Calculated properties

Formula  Symmetry  Theory  Calculated band gap [eV]
AuCeSn  P6_3mc, No. 186  r2SCAN  0.1